Simulation summary

Ag2BeSnS4 (I-4) was studied in r²SCAN, where its shear modulus equals 20.1 GPa, its Young's modulus of elasticity equals 54.7 GPa, its Poisson's ratio ν equals 0.36, its density equals 4.62 g/cc, its incompressibility K equals 65.9 GPa and its universal elastic anisotropy index equals 0.67.
PtRhFeNb (#47) was studied in r²SCAN, where its average atomic basin volume of niobium from Bader analysis equals 12.3 Å³, its average atomic basin volume of iron from Bader analysis equals 11.2 Å³, its average atomic basin volume of rhodium from Bader analysis equals 16.0 Å³ and its average atomic basin volume of platinum from Bader analysis equals 18.6 Å³.
Within r2SCAN+rVV10, ordered Rb0.4Na0.6Br (#12) is found to have a ΔEf of -1.9 eV/atom.
SnZr2Sc (#63) was studied in r²SCAN, where its 3d-projected electron count per Sc site in the occupied bands equals 1.7, its barycentre of the filled part of the Sc 3d band referenced to the Fermi energy equals -1.50 eV, its 4d-projected electron count per Zr site in the occupied bands equals 3.1, its barycentre of the filled part of the Zr 4d band referenced to the Fermi energy equals -1.36 eV, its 5s-projected electron count per Sn site in the occupied bands equals 1.4 and its barycentre of the filled part of the Sn 5s band referenced to the Fermi energy equals -7.62 eV.